[r2SCAN] InAlSn in Pmma: net moment = 0.0 μB per atom
[r2SCAN] Be3SiB2 in Pnma: net moment = 0.0 μB per atom
[r2SCAN+rVV10] Ag2Be2SnS5 in Pna2_1: net moment = 0.0 μB per atom
[r2SCAN] Li10Rh2H7 in Pmm2 (remark: the magnetic order is undecided): net moment = 0.0 μB per atom
[r2SCAN+U] Ni2CoMoO6 in P-1 (remark: the magnetic order is undecided): net moment = 0.1 μB per atom
[HSE06] Cu3Pt2AlIr6S16 in I-42m: net moment = 0.0 μB per atom
[r2SCAN+U] CeReCl7 in P4_2/mmc: net moment = 0.0 μB per atom
[r2SCAN] KPb4B3N6 in Im-3m: net moment = 0.0 μB per atom